Calculated properties

According to hybrid DFT (HSE06), a (010)-oriented slab of La₃Au₂As₄ (slab thickness of about 8 Å, surface indexed in the ordered cell) has a calculated energy band gap of 0.00 eV. At the DFT (r2SCAN) level, ThZr₂O₆ in C2/m shows a calculated energy band gap of 5.02 eV. According to BEEF-vdW, the (100) face of ThCuPO in P4/nmm (slab thickness = 3.9 Å) (remark: doubtful: the gap is so narrow that the bands may be crossed or inverted) has a calculated energy band gap of 0.06 eV. According to MGGAC, the (101) face of Hf₅Ru₄Co in P4/mmm (slab thickness = 9.4 Å) has a calculated energy band gap of 0.00 eV. According to hybrid DFT (HSE06), the (10-11) face of Co₂CuSn₄ in R-3m (slab thickness = 3.5 Å) has a calculated energy band gap of 0.00 eV. At the hybrid DFT (HSE06) level, the (100) face of WCo₂Pt in I-4m2 (slab thickness = 7.3 Å) shows a calculated energy band gap of 0.00 eV. According to PBEsol+D3(BJ), Zn₄P₂BrCl in I-4 has a calculated energy band gap of 1.79 eV. According to DFT-PBEsol, the (100) face of Tl₂TiO₃ in Pnma (slab thickness = 18.9 Å) (remark: doubtful: the cells may differ in a second way, such as a distortion that only some of them made, so their differences needn't come from the stated change) has a calculated energy band gap of 2.14 eV. At the PBEsol+DMFT level, MnCoB₂ in Pmc2₁ shows a calculated energy band gap of 0.00 eV. At the hybrid DFT (HSE06) level, the (10-11) face of RuRh₄ in R-3m (slab thickness = 9.2 Å) shows a calculated energy band gap of 0.00 eV. At the PBEsol+DMFT level, ZrCoZn in P-62m shows a calculated energy band gap of 0.00 eV. According to hybrid DFT (HSE06), the (100) face of BaRh₂GaAs in I4mm (slab thickness = 8.4 Å) has a calculated energy band gap of 0.00 eV. At the HSE06+D3(BJ) level, Nb2CSe2 in R-3m shows a calculated energy band gap of 0.00 eV. According to DFT (r2SCAN), Ca₂MgMoO₆ in Fm-3m has a calculated energy band gap of 2.38 eV. At the rSCAN level, Ge3Sn3Si2 in Cm shows a calculated energy band gap of 0.32 eV. At the hybrid DFT (HSE06) level, the (101) face of IrNiSn₄ in P4/mmm (slab thickness = 3.6 Å) shows a calculated energy band gap of 0.00 eV.